formula  case  functional  remark  segregation energy relative to a substitutional site in bulk Cu (negative = favorable segregation) [eV]
Ge at the Σ9 (221)[1-10] symmetric tilt grain boundary in fcc Cu  substituting for Cu 3.4 Å from the boundary plane, one solute atom per 0.77 nm²  DFT (r2SCAN)  this method missed its lab check  0.08